[r²SCAN] FePtMn3Ni3 [Pm] (remark: doubtful: it includes the strain energy of another functional's geometry): mixing energy relative to FePtNi6 and FePtMn6 in the P-6m2 structure = -299.8 meV per atom